WC run on Y2Pt4InAl in P-3m1, (10-10) surface, 11.5 Å film finished: calculated band gap = 0.00 eV
DFT (LDA) run on monoclinic Sn3PtS8 in P2/m, two-dimensional crystal, 1 ML finished: calculated band gap = 1.60 eV
DFT-HSE06 run on monoclinic CrTi2Te4 in C2/m (remark: doubtful) finished: calculated band gap = 0.00 eV
TM run on tetragonal HfMoSi4(110) in P4/mmm, 9.1 Å slab finished: calculated band gap = 0.00 eV
BLYP run on tetragonal SrIr2Si2(100) in P4/nmm, 8.3 Å slab finished: calculated band gap = 0.00 eV
HISS run on orthorhombic Pb2SnS3 in Pmmn finished: calculated band gap = 1.40 eV
SOGGA run on tetragonal TiSiSb(100) in P4/nmm, 10.8 Å slab finished: calculated band gap = 0.00 eV
HSE12 run on trigonal Al2SiGeO6 in P31m finished: calculated band gap = 6.60 eV
r2SCAN+rVV10 run on orthorhombic MgPb2S3(001) in Immm, 12.2 Å slab finished: calculated band gap = 1.46 eV
DFT-r2SCAN run on monoclinic Nb2Al3 in C2/m finished: calculated band gap = 0.00 eV
DFT-r2SCAN run on Ca2Pd6As3 in P-62m, (10-10) surface, 6.3 Å film finished: calculated band gap = 0.00 eV
DFT-HSE06 run on tetragonal Ni5CuAl4(101) in P4/mmm, 11.3 Å slab finished: calculated band gap = 0.00 eV
DFT (LDA) run on hexagonal Ni6In2SnSb(11-20) in P-6m2, 6.2 Å slab finished: calculated band gap = 0.00 eV
HISS run on tetragonal B2PAs(110) in I-42d, 6.6 Å slab finished: calculated band gap = 1.75 eV
DFT-HSE06 run on tetragonal Zr2ZnIn(100) in I4/mmm, 4.3 Å slab finished: calculated band gap = 0.00 eV
DFT-HSE06 run on monoclinic Sr6LiMgPd6 in C2/m finished: calculated band gap = 0.00 eV